Relaxed structures from a DFT study of interstitial Ni at the Ga core of the perfect 60° dislocation in GaAs (F-43m)

They can include metastable forms and reference structures, such as a clean host or a free molecule. Learned potentials proposed many of the starting structures, and made any amorphous part.

The defect in the dipole's cell (As288Ga288Ni, charge -1, net moment 1 μB), relaxed in r2SCAN:
577
Lattice="18.9511 -19.7375 -0.8986 22.6495 19.7375 0.508 0 0 16.0337" pbc="T T T"
As 24.748 -0.434 -0.216
Ga 26.973 0.46 -0.231
As 22.978 -3.711 0.009
Ga 18.322 -2.879 -0.002
Ga 25.274 -2.862 0.008
Ni 31.479 -0.986 -0.017
Ga 23.165 -6.17 0.137
As 16.088 -3.757 0.085
As 30.247 -3.122 0.111
As 20.661 -16.855 0.208
Ga 23.038 -16.016 0.205
As 23.2 -13.547 0.234
Ga 25.564 -12.742 0.25
As 25.619 -10.246 0.227
Ga 20.923 -9.45 0.22
As 20.861 -6.992 0.161
As 27.985 -6.841 0.196
Ga 16.258 -6.198 0.222
Ga 30.337 -5.813 0.244
Ga 16.152 -16.017 0.263
As 16.285 -13.57 0.325
Ga 18.586 -12.735 0.263
As 18.62 -10.283 0.265
Ga 27.968 -9.379 0.265
Ga 14.059 -9.492 0.385
As 14.004 -7.068 0.388
Ga 11.643 -3.023 0.412
As 11.137 -0.647 0.384
As 11.777 -10.306 0.511
Ga 33.127 -2.658 0.491
Ga 9.472 -6.377 0.619
Ga 36.095 0.488 0.631
As 7.161 -7.061 0.725
As 9.47 -3.992 0.741
As 40.457 -0.432 0.658
As 33.742 -0.276 0.812
As 36.498 2.904 0.836
Ga 5.176 -2.858 0.875
Ga 1.222 0.444 1.045
Ga 32.095 3.929 1.029
Ga 34.428 7.022 0.962
As 5.719 -0.44 1.072
Ga 8.142 0.335 1.065
As 8.827 2.752 1.137
As 32.118 6.326 1.063
As 29.881 3.036 1.184
As 11.316 6.021 1.249
Ga 29.812 10.266 1.167
Ga 11.357 3.465 1.266
Ga 13.65 6.946 1.327
Ga 27.567 7.05 1.253
As 13.657 9.473 1.272
As 27.523 9.475 1.265
Ga 16.007 10.283 1.349
Ga 25.337 13.583 1.342
Ga 30.353 0.628 1.429
Ga 25.444 3.738 1.428
As 18.402 6.157 1.413
As 25.308 6.184 1.367
Ga 20.711 6.983 1.412
As 20.67 9.446 1.38
Ga 22.976 10.28 1.357
As 23.032 12.737 1.381
As 16.073 12.768 1.353
Ga 18.434 13.562 1.394
As 25.512 16.037 1.418
As 14.438 -0.541 1.547
As 16.245 2.843 1.467
As 23.201 2.864 1.523
Ga 18.549 3.691 1.501
As 18.644 16.026 1.454
Ga 21.016 16.869 1.462
Ga 16.665 0.392 1.672
As 21.333 -0.438 1.763
As 28.176 -0.296 1.838
Ga 23.586 0.422 1.758
As 19.5 -3.717 2.025
Ga 21.772 -2.878 1.987
As 26.548 -3.646 2.059
Ga 14.925 -2.929 2.071
Ga 28.846 -2.674 2.086
Ga 19.549 -16.02 2.221
Ga 22.043 -12.729 2.239
As 22.091 -10.264 2.226
Ga 24.42 -9.442 2.221
As 17.411 -7.017 2.227
As 24.38 -6.97 2.156
Ga 19.687 -6.171 2.158
Ga 26.704 -6.113 2.175
As 17.216 -16.878 2.256
As 19.715 -13.561 2.26
Ga 15.171 -12.738 2.344
As 29.12 -10.285 2.287
Ga 17.475 -9.463 2.275
As 31.474 -6.819 2.283
As 15.192 -10.302 2.374
Ga 12.865 -6.272 2.41
As 12.745 -3.858 2.396
Ga 10.633 -9.533 2.538
Ga 33.863 -6.108 2.451
As 34.059 -3.632 2.529
As 10.61 -7.133 2.596
Ga 36.482 -2.853 2.568
As 37.015 -0.424 2.674
Ga 39.387 0.423 2.678
Ga 32.451 0.698 2.716
Ga 6.077 -6.215 2.754
Ga 8.462 -3.096 2.788
As 6.162 -3.782 2.853
Ga 35.432 3.768 2.863
As 35.531 6.195 2.942
As 2.29 -0.417 3.044
As 33.145 3.048 2.99
As 9.051 -0.727 3.091
Ga 4.664 0.439 3.075
As 5.215 2.869 3.106
Ga 7.66 3.632 3.136
Ga 30.984 7.093 3.092
As 30.961 9.499 3.148
Ga 28.771 3.851 3.189
As 7.765 6.128 3.16
As 28.714 6.273 3.24
Ga 10.142 6.917 3.23
Ga 12.484 10.371 3.244
As 12.665 2.715 3.309
Ga 26.399 10.294 3.285
As 26.43 12.732 3.329
Ga 13.142 0.241 3.428
Ga 14.983 3.648 3.427
As 14.875 6.138 3.355
As 21.879 6.162 3.424
Ga 17.207 6.974 3.403
Ga 24.161 7.004 3.374
As 17.181 9.451 3.363
As 24.113 9.454 3.354
Ga 19.512 10.267 3.384
As 19.579 12.732 3.397
Ga 21.909 13.565 3.395
Ga 24.446 16.887 3.439
As 19.758 2.863 3.532
As 26.574 2.938 3.461
Ga 22.035 3.706 3.51
As 22.111 16.023 3.457
As 17.881 -0.442 3.726
Ga 20.139 0.414 3.726
As 24.789 -0.417 3.807
Ga 27.003 0.533 3.768
As 22.991 -3.702 4.022
Ga 18.322 -2.877 4.008
Ga 25.29 -2.851 4.023
Ga 23.173 -6.163 4.145
As 16.089 -3.754 4.095
As 20.658 -16.857 4.216
Ga 23.035 -16.02 4.214
As 23.195 -13.552 4.243
As 25.608 -10.261 4.235
Ga 20.923 -9.449 4.228
As 20.866 -6.989 4.169
As 27.955 -6.895 4.204
Ga 16.26 -6.195 4.231
As 30.313 -3.394 4.151
Ga 16.12 -16.038 4.269
As 16.274 -13.584 4.333
Ga 25.557 -12.752 4.258
Ga 18.578 -12.741 4.271
As 18.62 -10.286 4.273
Ga 27.953 -9.412 4.274
Ga 30.295 -5.941 4.265
Ga 14.063 -9.486 4.394
As 14.006 -7.063 4.397
Ga 11.643 -3.022 4.42
As 11.138 -0.646 4.392
As 11.781 -10.296 4.52
Ga 32.861 -2.707 4.49
Ga 9.473 -6.376 4.628
As 7.163 -7.06 4.734
As 9.47 -3.992 4.749
As 40.457 -0.436 4.67
As 33.477 -0.292 4.695
Ga 35.896 0.446 4.667
As 36.459 2.865 4.84
Ga 5.178 -2.86 4.883
Ga 32.134 3.96 5.022
Ga 34.438 7.034 4.968
As 5.722 -0.442 5.079
Ga 8.143 0.334 5.073
Ga 1.222 0.443 5.054
As 8.827 2.751 5.145
As 32.127 6.351 5.075
As 29.894 3.123 5.201
Ga 29.815 10.267 5.176
Ga 11.357 3.465 5.273
As 11.315 6.021 5.255
Ga 13.648 6.948 5.331
Ga 27.567 7.057 5.259
As 13.653 9.475 5.273
As 27.525 9.48 5.274
As 18.403 6.158 5.423
As 25.308 6.196 5.382
Ga 20.712 6.983 5.423
As 20.672 9.445 5.389
Ga 16.004 10.283 5.356
Ga 22.978 10.279 5.366
As 23.033 12.736 5.39
As 16.07 12.769 5.359
Ga 18.432 13.564 5.402
Ga 25.34 13.577 5.353
As 25.514 16.032 5.428
As 16.246 2.844 5.476
As 23.2 2.866 5.535
Ga 18.551 3.692 5.51
Ga 25.435 3.754 5.454
As 18.644 16.027 5.465
Ga 21.016 16.865 5.473
As 14.436 -0.54 5.556
Ga 16.662 0.393 5.682
As 21.34 -0.435 5.773
As 28.255 -0.341 5.801
Ga 23.596 0.425 5.764
As 19.504 -3.714 6.034
Ga 21.777 -2.876 5.997
As 26.593 -3.64 6.062
Ga 14.923 -2.927 6.08
Ga 28.945 -2.749 6.107
Ga 30.264 0.902 6.057
Ga 19.541 -16.022 6.226
Ga 22.04 -12.729 6.247
As 22.091 -10.263 6.235
Ga 24.421 -9.442 6.229
As 17.414 -7.015 6.235
As 24.384 -6.967 6.165
Ga 19.69 -6.169 6.166
Ga 26.711 -6.117 6.185
As 17.204 -16.882 6.26
As 19.711 -13.563 6.268
As 29.117 -10.299 6.297
Ga 17.478 -9.461 6.283
As 31.471 -6.861 6.301
Ga 15.176 -12.735 6.353
As 15.195 -10.3 6.382
Ga 12.865 -6.269 6.419
As 12.744 -3.856 6.405
Ga 10.636 -9.529 6.548
Ga 33.853 -6.107 6.453
As 34.014 -3.626 6.495
As 10.61 -7.129 6.606
Ga 36.454 -2.856 6.564
As 36.976 -0.426 6.66
Ga 39.361 0.421 6.67
Ga 6.078 -6.219 6.764
Ga 8.463 -3.098 6.796
Ga 32.567 0.713 6.769
As 6.164 -3.785 6.861
Ga 35.455 3.78 6.868
As 2.295 -0.418 7.048
As 33.167 3.073 6.994
As 35.536 6.204 6.951
As 9.052 -0.729 7.099
Ga 4.667 0.437 7.081
As 5.215 2.868 7.113
Ga 7.659 3.629 7.144
Ga 30.995 7.103 7.107
Ga 28.763 3.901 7.226
As 7.763 6.122 7.168
Ga 10.14 6.909 7.24
As 30.963 9.507 7.16
As 12.663 2.714 7.317
As 28.715 6.307 7.26
Ga 12.485 10.346 7.26
Ga 26.404 10.282 7.303
As 26.433 12.724 7.341
Ga 13.139 0.241 7.437
Ga 14.981 3.649 7.434
As 14.873 6.138 7.362
As 21.881 6.162 7.434
Ga 17.204 6.974 7.41
Ga 24.162 7.009 7.389
As 17.179 9.45 7.37
As 24.114 9.456 7.367
Ga 19.51 10.266 7.391
As 19.577 12.731 7.403
Ga 21.908 13.562 7.402
Ga 24.447 16.886 7.446
As 19.759 2.864 7.543
As 26.593 2.919 7.461
Ga 22.037 3.705 7.524
As 22.113 16.02 7.465
As 17.882 -0.44 7.734
Ga 20.141 0.416 7.733
As 24.815 -0.423 7.804
Ga 27.043 0.503 7.763
As 23.005 -3.7 8.026
Ga 18.319 -2.876 8.014
Ga 25.314 -2.859 8.028
As 16.087 -3.754 8.101
As 20.655 -16.857 8.22
Ga 23.033 -16.021 8.219
As 23.193 -13.553 8.25
As 25.607 -10.263 8.244
Ga 20.924 -9.448 8.237
As 20.868 -6.988 8.178
As 27.955 -6.902 8.216
Ga 16.259 -6.196 8.239
Ga 23.174 -6.162 8.154
As 30.331 -3.414 8.193
Ga 16.125 -16.038 8.279
As 16.275 -13.583 8.342
Ga 25.556 -12.755 8.266
Ga 18.578 -12.741 8.28
As 18.621 -10.285 8.282
Ga 27.952 -9.419 8.283
Ga 30.299 -5.966 8.278
Ga 14.063 -9.487 8.402
As 14.006 -7.064 8.406
Ga 11.642 -3.023 8.43
As 11.137 -0.647 8.402
As 11.781 -10.298 8.529
Ga 32.884 -2.734 8.5
Ga 9.472 -6.377 8.639
As 7.162 -7.063 8.746
As 40.454 -0.437 8.656
As 33.524 -0.319 8.727
Ga 35.931 0.441 8.683
As 9.469 -3.992 8.76
Ga 5.181 -2.86 8.89
As 36.465 2.866 8.851
Ga 32.135 3.951 9.036
Ga 34.438 7.032 8.979
As 5.724 -0.442 9.087
Ga 8.145 0.333 9.082
Ga 1.22 0.442 9.052
As 32.128 6.343 9.088
As 8.827 2.749 9.153
As 29.9 3.101 9.217
Ga 29.815 10.263 9.191
Ga 11.356 3.463 9.283
As 11.314 6.016 9.266
Ga 13.649 6.941 9.343
Ga 27.577 7.035 9.301
As 13.653 9.464 9.288
As 27.529 9.464 9.297
As 18.4 6.157 9.429
As 25.312 6.186 9.391
Ga 20.709 6.983 9.43
As 20.67 9.444 9.396
Ga 16.002 10.281 9.363
Ga 22.976 10.279 9.376
As 23.034 12.735 9.397
As 16.065 12.768 9.362
Ga 18.427 13.56 9.406
Ga 25.34 13.581 9.358
As 25.517 16.034 9.432
As 16.242 2.844 9.484
As 23.214 2.864 9.543
Ga 18.547 3.691 9.518
Ga 25.456 3.743 9.467
As 18.629 16.023 9.459
Ga 21.007 16.865 9.474
As 14.434 -0.541 9.563
Ga 16.659 0.393 9.688
As 21.35 -0.434 9.772
As 28.265 -0.345 9.825
Ga 23.611 0.423 9.766
As 19.501 -3.714 10.036
Ga 21.773 -2.876 9.995
As 26.593 -3.642 10.076
Ga 14.922 -2.929 10.088
Ga 28.946 -2.754 10.135
Ga 30.282 0.885 10.112
Ga 19.547 -16.02 10.234
As 22.092 -10.263 10.243
Ga 24.422 -9.442 10.239
As 17.412 -7.015 10.243
As 24.384 -6.967 10.174
Ga 19.689 -6.169 10.173
Ga 26.711 -6.119 10.197
As 17.213 -16.88 10.268
As 19.714 -13.562 10.276
Ga 22.042 -12.729 10.255
As 29.117 -10.3 10.307
Ga 17.477 -9.462 10.292
As 31.472 -6.865 10.318
Ga 15.177 -12.735 10.362
As 15.194 -10.3 10.391
Ga 12.864 -6.273 10.428
As 12.743 -3.859 10.414
Ga 33.856 -6.115 10.461
As 34.019 -3.636 10.516
Ga 10.632 -9.536 10.558
As 10.609 -7.135 10.615
Ga 36.464 -2.865 10.573
As 37.028 -0.441 10.654
Ga 39.395 0.421 10.67
Ga 6.076 -6.215 10.773
Ga 8.462 -3.097 10.807
Ga 32.598 0.723 10.774
As 6.162 -3.782 10.871
Ga 35.461 3.782 10.877
As 2.295 -0.417 11.049
As 33.174 3.077 11.01
As 35.536 6.204 10.962
As 9.05 -0.728 11.11
Ga 4.666 0.438 11.086
As 5.215 2.868 11.119
Ga 30.992 7.086 11.126
Ga 7.659 3.629 11.151
As 7.763 6.122 11.176
Ga 10.14 6.908 11.249
As 30.962 9.492 11.173
As 12.663 2.714 11.327
Ga 28.828 3.806 11.326
As 28.733 6.239 11.291
Ga 12.485 10.343 11.272
Ga 26.396 10.296 11.306
As 26.428 12.733 11.348
Ga 13.14 0.24 11.447
Ga 14.981 3.649 11.445
As 14.872 6.138 11.374
As 21.878 6.16 11.439
Ga 17.204 6.973 11.418
Ga 24.16 7 11.398
As 17.179 9.449 11.376
As 24.113 9.452 11.373
Ga 19.511 10.265 11.398
As 19.579 12.729 11.406
Ga 21.909 13.564 11.407
Ga 24.45 16.887 11.449
As 19.757 2.862 11.546
As 26.604 2.923 11.481
Ga 22.036 3.703 11.527
As 22.116 16.021 11.463
As 17.88 -0.443 11.737
Ga 20.14 0.413 11.733
As 24.81 -0.423 11.809
Ga 27.036 0.515 11.781
As 22.983 -3.704 12.025
Ga 18.32 -2.879 12.02
Ga 25.281 -2.862 12.024
As 16.087 -3.758 12.109
As 20.662 -16.856 12.228
Ga 23.037 -16.019 12.228
Ga 20.923 -9.45 12.246
As 20.864 -6.99 12.185
As 27.954 -6.898 12.228
Ga 16.256 -6.2 12.247
Ga 23.17 -6.165 12.161
As 30.31 -3.401 12.221
Ga 16.134 -16.035 12.288
As 16.279 -13.582 12.35
As 23.196 -13.552 12.258
Ga 25.558 -12.753 12.274
Ga 18.582 -12.741 12.289
As 18.62 -10.285 12.29
As 25.608 -10.262 12.253
Ga 27.953 -9.414 12.291
Ga 30.295 -5.947 12.286
Ga 14.055 -9.496 12.411
As 14.002 -7.071 12.414
Ga 11.642 -3.023 12.439
As 11.137 -0.648 12.411
As 11.772 -10.315 12.538
Ga 32.884 -2.735 12.522
Ga 9.471 -6.377 12.646
As 40.475 -0.437 12.663
As 33.61 -0.339 12.684
Ga 35.998 0.442 12.664
As 7.161 -7.061 12.752
As 9.469 -3.992 12.768
Ga 5.176 -2.858 12.9
As 36.476 2.87 12.858
Ga 34.421 7.01 12.99
As 5.718 -0.439 13.096
Ga 8.141 0.334 13.091
Ga 1.233 0.443 13.06
Ga 32.086 3.893 13.056
As 32.113 6.296 13.103
As 8.826 2.751 13.163
Ga 29.812 10.266 13.195
As 29.942 2.848 13.308
Ga 11.356 3.465 13.292
As 11.314 6.021 13.276
Ga 27.566 7.055 13.284
As 13.653 9.474 13.303
As 27.522 9.479 13.291
As 18.401 6.157 13.438
As 25.31 6.179 13.396
Ga 13.648 6.947 13.355
Ga 20.709 6.983 13.438
As 20.669 9.445 13.404
Ga 16.006 10.279 13.371
Ga 22.975 10.28 13.382
As 23.031 12.737 13.405
As 16.076 12.763 13.366
Ga 18.437 13.557 13.412
Ga 25.336 13.584 13.368
As 25.511 16.038 13.442
As 16.244 2.842 13.492
As 23.202 2.863 13.547
Ga 18.549 3.69 13.524
Ga 25.448 3.73 13.485
As 18.658 16.019 13.457
Ga 21.027 16.865 13.476
As 14.437 -0.542 13.572
Ga 16.664 0.391 13.696
As 21.335 -0.439 13.775
As 28.198 -0.339 13.836
Ga 23.589 0.421 13.764
As 19.499 -3.717 14.047
Ga 21.771 -2.879 14.006
As 26.523 -3.66 14.063
Ga 14.924 -2.93 14.096
Ga 28.825 -2.726 14.106
Ga 19.554 -16.02 14.242
Ga 24.418 -9.446 14.247
As 24.374 -6.976 14.183
Ga 19.686 -6.172 14.182
Ga 26.696 -6.122 14.205
As 17.222 -16.876 14.277
As 19.716 -13.562 14.285
Ga 22.044 -12.73 14.264
As 22.09 -10.266 14.252
As 29.121 -10.285 14.317
Ga 17.475 -9.464 14.299
As 17.41 -7.018 14.251
As 31.483 -6.823 14.327
Ga 15.174 -12.74 14.368
As 15.191 -10.304 14.399
Ga 12.864 -6.273 14.436
As 12.745 -3.859 14.422
Ga 33.879 -6.117 14.468
As 34.085 -3.644 14.5
Ga 30.308 0.566 14.523
Ga 10.631 -9.536 14.564
As 10.609 -7.135 14.622
Ga 36.507 -2.869 14.569
As 37.063 -0.442 14.651
Ga 39.419 0.423 14.677
Ga 6.075 -6.215 14.78
Ga 8.461 -3.097 14.814
Ga 32.812 0.654 14.761
As 6.161 -3.781 14.879
Ga 35.455 3.769 14.886
As 33.165 3.048 15.024
As 35.532 6.194 14.969
As 9.05 -0.727 15.117
As 2.289 -0.414 15.066
Ga 4.663 0.44 15.099
As 5.215 2.87 15.13
Ga 30.978 7.089 15.121
Ga 7.66 3.633 15.162
Ga 28.801 3.855 15.228
As 7.765 6.128 15.185
As 30.96 9.495 15.174
As 12.664 2.714 15.335
As 28.708 6.273 15.264
Ga 10.142 6.917 15.259
Ga 26.397 10.293 15.312
Ga 12.486 10.367 15.287
As 14.875 6.137 15.382
As 21.879 6.16 15.448
Ga 17.205 6.974 15.428
Ga 24.161 7.004 15.4
As 17.181 9.451 15.387
As 24.112 9.454 15.379
Ga 19.511 10.267 15.408
As 19.578 12.732 15.42
As 26.428 12.732 15.355
Ga 21.907 13.566 15.419
Ga 13.141 0.24 15.454
As 26.603 2.9 15.481
Ga 14.983 3.648 15.452
Ga 22.033 3.702 15.535
As 22.111 16.024 15.48
Ga 24.445 16.89 15.462
As 19.756 2.861 15.555
As 17.883 -0.443 15.748
Ga 20.143 0.413 15.745
